Calculated properties

Ti2TaNbRu4 (P4/mmm) by PBEsol → E_form -0.50 eV atom⁻¹
NbMoS4 (Cm) by PBE+D3(BJ) → E_form -1.08 eV atom⁻¹
sulvanite-type copper tantalum sulfide by PBE+SOC (remark: doubtful: it includes the strain energy of another functional's geometry) → E_form -0.62 eV atom⁻¹
YSc3In2P5N (C2/m) by LDA (remark: doubtful: it includes the strain energy of another functional's geometry) → E_form -0.93 eV atom⁻¹
In4PAs3 (Pm) by MACE-MPA-0 (machine-learned potential) → E_form -0.25 eV atom⁻¹
Na3HF2 (C2/m) by SevenNet-l3i5 (machine-learned potential) → E_form -1.88 eV atom⁻¹
HfV3Si4Ge4 (C222) by PBEsol → E_form -0.38 eV atom⁻¹
SnSiO4 (P2_1) by LDA (remark: doubtful: it includes the strain energy of another functional's geometry) → E_form -2.28 eV atom⁻¹
antifluorite Li2Te (Fm-3m) by SCAN (remark: doubtful: it includes the strain energy of another functional's geometry) → E_form -1.15 eV atom⁻¹ [experiment: formation enthalpy = -355.64 kJ/mol (298.15 K)]
MoW2Sn6 (C222) by PBE → E_form 0.41 eV atom⁻¹
Tl6Al4Ga2S3Se9 (Cm) by r2SCAN+D3(BJ) → E_form -0.49 eV atom⁻¹
FeSe (iron selenide) (P4/nmm) by PET-OMat-S (machine-learned potential) (remark: doubtful: it includes the strain energy of another functional's geometry) → E_form -0.27 eV atom⁻¹ [experiment: formation enthalpy = -75.3 kJ/mol (298 K)]
FeCo8Se3S5 (I4mm) by PET-OMat-S (machine-learned potential) → E_form -0.33 eV atom⁻¹
Ta5NbC6 (P2/m) by RPBE → E_form -0.67 eV atom⁻¹
Co2NiSi6 (Immm) by LDA → E_form -0.60 eV atom⁻¹
W2MoReS8 (Pm), isolated sheet, 1 layer by r2SCAN+D3(BJ) → E_form -0.78 eV atom⁻¹
TiGe3N4O2 (P1) by MACE-MPA-0 (machine-learned potential) → E_form -0.92 eV atom⁻¹
antifluorite Mg2Sn (Fm-3m) by r2SCAN+rVV10 (remark: doubtful: it includes the strain energy of another functional's geometry) → E_form -0.24 eV atom⁻¹ [experiment: formation enthalpy = -76.57 kJ/mol (antifluorite, 300 K)]
Cu6Br5Cl (P31m) by LDA → E_form -0.43 eV atom⁻¹
CrBr3, sheet by PBEsol → E_form -0.93 eV atom⁻¹
Hf3Zr3N4 (Cm) by PBEsol → E_form -1.55 eV atom⁻¹
TiTaO4 (Pmn2_1) by PBEsol → E_form -2.95 eV atom⁻¹
Ba-122 (Ba122) by r2SCAN+rVV10 → E_form -0.45 eV atom⁻¹
zinc-blende SiGe (F-43m) by r2SCAN (remark: doubtful: it includes the strain energy of another functional's geometry) → E_form 0.02 eV atom⁻¹
Li2TaNbO6 (C2/m) by SevenNet-0 (machine-learned potential) → E_form -2.57 eV atom⁻¹
Zr6CoAl2 (P-62m) by PBEsol → E_form -0.36 eV atom⁻¹
In2Al5AsP6 (Cm) by LDA (remark: doubtful: it includes the strain energy of another functional's geometry) → E_form -0.49 eV atom⁻¹
TaNb3Mo2 (P-3m1) by PET-OMat-S (machine-learned potential) → E_form -0.05 eV atom⁻¹
Ti3W2Si3 (P63/mcm) by r2SCAN → E_form -0.59 eV atom⁻¹
Ni6CuAgAl8 (Cmmm) by PBE (remark: doubtful: it includes the strain energy of another functional's geometry) → E_form -0.49 eV atom⁻¹
LuThAl6 (P-6m2) by MACE-MPA-0 (machine-learned potential) → E_form -0.38 eV atom⁻¹
Cd10Hg2SeSTe10 (P1) by rSCAN (remark: doubtful: it includes the strain energy of another functional's geometry) → E_form -0.51 eV atom⁻¹